compound  space group  system  functional  result  expt.
chalcopyrite AgGaSe₂  -  -  GGA-PBEsol  theoretical density 5.729 g cm⁻³; mean nearest-neighbour distance 2.470 Å; a 5.918 Å; c 11.11 Å; average Ag-site bond length (4 nearest neighbors) 2.601 Å  density 5.84 g/cm³ (chalcopyrite, X-ray), a = 5.98 Å (chalcopyrite, 300 K)
monoclinic Ga₂Al₂N₂AsP  No. 3  (001) in-plane biaxial strain of +1%  GGA-PBE  volume per atom 16.2 A^3/atom  -
tetragonal Sr₂HfZrO₆  No. 124  -  GGA-PBEsol  theoretical density 6.605 g cm⁻³; mean nearest-neighbour distance 2.176 Å; a 5.726 Å; c 8.297 Å  -
orthorhombic ZrHf₂TaSi₈  No. 21  -  GGA-PBE  ΔHf -0.51 eV/atom  -